Calculations on Mg2SnSiAs4 [I-4] with LDA yield a formation energy of -0.29 eV atom⁻¹.
With LDA, we obtain for Al1 Co1 Nb1 Ni1 [F4̄3m, #216] (remark: doubtful: it includes the strain energy of another functional's geometry) a formation energy of -0.41 eV atom⁻¹.
Calculations on Y5RhPd4 [P4/mmm] with PET-OMat-S (machine-learned potential) yield a formation energy of -0.88 eV atom⁻¹.
With SevenNet-l3i5+D3(BJ) (machine-learned potential), we obtain for Nb1 O6 Ta3 [P1̄, #2] a formation energy of -2.35 eV atom⁻¹.
Calculations on KSnBr3 [Cmcm] with HSE06 (remark: doubtful: it includes the strain energy of another functional's geometry) yield a formation energy of -1.29 eV atom⁻¹.
With r2SCAN, we obtain for HgGa2S2Se2 [C2] a formation energy of -0.65 eV atom⁻¹.
With TM, we obtain for Ag2 Cu1 Li1 Se4 Zr1 [P4̄2m, #111] a formation energy of -0.65 eV atom⁻¹.
With LDA, we obtain for Ga1 Ir2 Nb2 Sb1 [I4̄2d, #122] (remark: doubtful: it includes the strain energy of another functional's geometry) a formation energy of -0.54 eV atom⁻¹.
Calculations on Ca1 O6 Sn1 Te1 [P312, #149] with rMS-RPBEl (remark: doubtful: it includes the strain energy of another functional's geometry) yield a formation energy of -1.65 eV atom⁻¹.
Calculations on RhPd4 [R-3m] with HSE06 (remark: doubtful: it includes the strain energy of another functional's geometry) yield a formation energy of 0.04 eV atom⁻¹.
Calculations on Cu2ZnGeS2Se2 [Pmn21] with LDA (remark: doubtful: it includes the strain energy of another functional's geometry) yield a formation energy of -0.44 eV atom⁻¹.
With HSE06, we obtain for Al4 Co5 Ni1 Ta2 [I4/mmm, #139] a formation energy of -0.30 eV atom⁻¹.
Calculations on Ga2 O1 Y4 [P2₁/m, #11] with GAM (remark: doubtful: it includes the strain energy of another functional's geometry) yield a formation energy of -0.93 eV atom⁻¹.
Calculations on Br2 I1 K1 [R3̄m, #166] with SevenNet-0 (machine-learned potential) yield a formation energy of -1.06 eV atom⁻¹.
With HSE06, we obtain for Al2 Ga3 P1 Sb4 [R3m, #160] (remark: doubtful: it includes the strain energy of another functional's geometry) a formation energy of -0.26 eV atom⁻¹.
With LDA, we obtain for ZrSeS [Imma] (remark: doubtful: it includes the strain energy of another functional's geometry) a formation energy of -1.48 eV atom⁻¹.